Compound	Symmetry	Case	Functional	Result
trigonal C1 Hf3 N2	No. 164	+1.6% (0001) biaxial strain, out-of-plane dimension fixed	PET-MAD-S 1.6 (machine-learned potential)	energy relative to the unstrained cell 9.550 meV/atom; mean in-plane stress, positive in tension 7.806 GPa
tetragonal Cd1 Te2 Zn1	No. 115	-1.5% [100] uniaxial strain, lateral dimensions fixed	MACE-MPA-0 (machine-learned potential)	energy relative to the unstrained cell 1.542 meV/atom; uniaxial stress, positive in tension -1.006 GPa
low quartz (SiO$_2$)	-	under biaxial strain of -1.5% in the (0001) plane	non-SCC DFTB (tight binding)	energy relative to the unstrained cell 1.357 meV/atom; mean in-plane stress, positive in tension -1.218 GPa
orthorhombic La2 S3	No. 62	under biaxial strain of +1.5% in the (001) plane	PET-OMat-S (machine-learned potential)	energy relative to the unstrained cell 3.987 meV/atom; mean in-plane stress, positive in tension 1.660 GPa
Ti2Sn3S10	C2/m	+1.5% uniaxial strain along [010]	rev-vdW-DF2	energy relative to the unstrained cell 1.786 meV/atom; uniaxial stress, positive in tension 1.725 GPa
orthorhombic Ge7 Si1	No. 25	under biaxial strain of -3% in the (100) plane	PBE	energy relative to the unstrained cell 20.22 meV/atom; mean in-plane stress, positive in tension -4.771 GPa
orthorhombic Co1 Fe1 Ni2	No. 25	under biaxial strain of +1.2% in the (100) plane	MACE-MPA-0 (machine-learned potential)	energy relative to the unstrained cell 2.276 meV/atom; mean in-plane stress, positive in tension 2.631 GPa
cubic Al1 H4 Li1	No. 215	under biaxial strain of -0.75% in the (110) plane	PBEsol	energy relative to the unstrained cell 0.161 meV/atom; mean in-plane stress, positive in tension -0.195 GPa
monoclinic Mo1 S4 W1	No. 6	under biaxial strain of +1.5% in the (001) plane	MACE-MPA-0+D3(BJ) (machine-learned potential)	energy relative to the unstrained cell 8.190 meV/atom; mean in-plane stress, positive in tension 4.771 GPa
Si3As3N	P63/m	+3% biaxial strain in the (0001) plane	PBEsol	energy relative to the unstrained cell 13.25 meV/atom; mean in-plane stress, positive in tension 3.595 GPa
Bi4 Se1 Te5	-	freestanding sheet, uniaxial strain ε$_{xx}$ = +1%, x ∥ shortest lattice vector	PBE	energy relative to the unstrained cell 0.423 meV/atom; uniaxial stress, positive in tension 0.501 N/m
trigonal Cd1 S1	No. 156	under biaxial strain of -3% in the (0001) plane	Stillinger-Weber (force field)	energy relative to the unstrained cell 20.39 meV/atom; mean in-plane stress, positive in tension -4.575 GPa
monoclinic Co1 Ir1 Si2	No. 4	+2.4% [001] uniaxial strain, lateral dimensions fixed	MACE-MPA-0 (machine-learned potential)	energy relative to the unstrained cell 7.091 meV/atom; uniaxial stress, positive in tension 7.357 GPa
2H-WSe$_2$	-	under biaxial strain of +1% in the (0001) plane	GFN1-xTB (tight binding)	energy relative to the unstrained cell 2.358 meV/atom; mean in-plane stress, positive in tension 1.954 GPa
In2Ga2SSe3	P3m1	+2% biaxial strain in the (0001) plane	MACE-MPA-0+D3(BJ) (machine-learned potential)	energy relative to the unstrained cell 6.518 meV/atom; mean in-plane stress, positive in tension 1.878 GPa
trigonal Fe8 Mo1 W3	No. 156	+2% (10$\bar{1}$0) biaxial strain, out-of-plane dimension fixed	SevenNet-0 (machine-learned potential)	energy relative to the unstrained cell 16.45 meV/atom; mean in-plane stress, positive in tension 9.990 GPa
orthorhombic C1 N2 Nb2 Ta1	No. 71	uniaxial [010] strain of +1%	PET-OMAD-S (machine-learned potential)	energy relative to the unstrained cell 1.866 meV/atom; uniaxial stress, positive in tension 5.574 GPa
Ge3As4	I-43d	+1.6% biaxial strain in the (001) plane, other dimensions held	r2SCAN	energy relative to the unstrained cell 3.939 meV/atom; mean in-plane stress, positive in tension 1.687 GPa
trigonal Ge1 Si2 Sn1	No. 156	under biaxial strain of +1.2% in the (10$\bar{1}$0) plane	PET-MAD-S 1.6 (machine-learned potential)	energy relative to the unstrained cell 3.192 meV/atom; mean in-plane stress, positive in tension 1.669 GPa
cubic Cl6 Cs1 K1 Te1	No. 216	uniaxial [110] strain of -2%	PBE	energy relative to the unstrained cell 1.001 meV/atom; uniaxial stress, positive in tension -0.313 GPa
Bi2Sb2Se3Te3	R3m	+2% biaxial strain in the (0001) plane, other dimensions held	PBE+D3(BJ)	energy relative to the unstrained cell 7.475 meV/atom; mean in-plane stress, positive in tension 1.942 GPa
hexagonal Cr1 Mo1 S4	No. 187	under biaxial strain of +2.4% in the (0001) plane	r²SCAN+rVV10	energy relative to the unstrained cell 16.41 meV/atom; mean in-plane stress, positive in tension 6.092 GPa
monoclinic C4 Mo1 Ta1 Zr2	No. 12	under biaxial strain of +3% in the (100) plane	PET-OMat-S (machine-learned potential)	energy relative to the unstrained cell 32.59 meV/atom; mean in-plane stress, positive in tension 14.29 GPa
Y2Sc3N5	R-3m	-2% uniaxial strain along [0001]	PET-OMAD-S (machine-learned potential)	energy relative to the unstrained cell 5.457 meV/atom; uniaxial stress, positive in tension -6.884 GPa
InGaZnO4	R3m	-1.5% uniaxial strain along [0001]	PET-OMat-S (machine-learned potential)	energy relative to the unstrained cell 1.381 meV/atom; uniaxial stress, positive in tension -2.410 GPa
rhombohedral Al2 Mg1 O4	No. 160	-1.5% (0001) biaxial strain, out-of-plane dimension fixed	rigid-ion Morse (force field)	energy relative to the unstrained cell 6.973 meV/atom; mean in-plane stress, positive in tension -8.284 GPa
trigonal La1 Lu1 O3	No. 156	+2.4% (0001) biaxial strain, out-of-plane dimension fixed	PBE	energy relative to the unstrained cell 16.51 meV/atom; mean in-plane stress, positive in tension 7.366 GPa
orthorhombic Al1 Ga1 Li2 O4	No. 20	+2% (001) biaxial strain, out-of-plane dimension fixed	SevenNet-0+D3(BJ) (machine-learned potential)	energy relative to the unstrained cell 5.115 meV/atom; mean in-plane stress, positive in tension 3.638 GPa
rhombohedral Co3 Pd1	No. 166	under biaxial strain of -2.25% in the (0001) plane	PET-OMat-S (machine-learned potential)	energy relative to the unstrained cell 17.19 meV/atom; mean in-plane stress, positive in tension -10.46 GPa
monoclinic Hf2 O10 Zr3	No. 12	+4.5% [001]/[010] shear strain	r2SCAN	energy relative to the unstrained cell 5.058 meV/atom; shear stress 3.330 GPa
rock salt LiCl	No. 225	under biaxial strain of +1.5% in the (110) plane	PBE+D4	energy relative to the unstrained cell 1.801 meV/atom; mean in-plane stress, positive in tension 1.127 GPa
orthorhombic As1 Ga1 In1 Sb1	No. 25	uniaxial [010] strain of -1%	PBE	energy relative to the unstrained cell 0.717 meV/atom; uniaxial stress, positive in tension -0.746 GPa